We ran transition-state theory on optB88-vdW//r²SCAN+rVV10 on the reaction Hf(OiPr)4 → Hf(OiPr)3* + OiPr* (Hf(OiPr)4 = tetraisopropoxohafnium) at a full inhibitor layer of aniline (bound by aniline → C6H6N* + ½ H2; 2.7 per nm²), less one molecule per cell, on pristine W(110) (1.48 nm² cell, gas at 10 Pa) (remark: not checked against measurements; a lower path may exist; an unconfirmed saddle; the product can fall back, so it assumes a further step that takes 1 s; with estimated vibrations) and found that its base-10 logarithm of the per-site net rate in s⁻¹ at 150 °C, assuming no competing reactions is -3.4, its base-10 logarithm of the per-site net rate in s⁻¹ at 250 °C, assuming no competing reactions is -6.4 and its base-10 logarithm of the per-site net rate in s⁻¹ at 350 °C, assuming no competing reactions is -8.3.